First-principles data

Task: estimate the HSE06 result for the (101) surface of Sc3NiZn2 (space group P4/mmm) (12.3 Å film) (remark: doubtful: it includes the strain energy of another functional's geometry).
Answer: surface energy per unit area 1.5 J m-2

Task: estimate the PET-OMat-S (machine-learned potential) result for Mo₃MnAl₂C₂(112̄0) (space group P3m1) (7.4 Å slab).
Answer: surface energy per unit area 2.3 J m-2

Q: What does PET-OMat-S (machine-learned potential) give for CaAu₂In₂(100) (space group I4/mmm) (4.3 Å slab)?
A: The surface energy per unit area is 0.6 J m-2.

Q: What does MACE-MPA-0 (machine-learned potential) give for CaMnFeSi₂(100) (space group I4̄m2) (7.7 Å slab)?
A: The surface energy per unit area is 1.5 J m-2.

Q: What does HISS give for Ti₈ZnSb₂(001) (space group C2/m) (19.1 Å slab) (remark: doubtful: it includes the strain energy of another functional's geometry)?
A: The surface energy per unit area is 1.7 J m-2.

Q: What does HSE06 give for Li₂EuGeS₄(100) (space group I4̄2m) (6.5 Å slab) (remark: doubtful: it includes the strain energy of another functional's geometry)?
A: The surface energy per unit area is 0.4 J m-2.

Task: estimate the r2SCAN+SOC result for Y₄NbN₅(110) (space group I4) (10.6 Å slab) (remark: doubtful: it includes the strain energy of another functional's geometry).
Answer: surface energy per unit area 1.8 J m-2

Task: estimate the HSEsol result for Pt₄Ni₅(100) (space group I4/mmm) (7.8 Å slab) (remark: doubtful: it includes the strain energy of another functional's geometry).
Answer: surface energy per unit area 2.0 J m-2